## Heusler TiPd2Sn
vdW-DF3-opt2 results
atomic volume: 16.5 Å3/atom

## orthorhombic BaMgGa3 [F222, orthorhombic]
HSE06 results
atomic volume: 23.9 Å3/atom

## MnCo2 [Fd-3m]
PBEsol results
atomic volume: 11.6 Å3/atom

## LaPdGa6 [P4/mmm]
SevenNet-l3i5 (machine-learned potential) results
atomic volume: 19.6 Å3/atom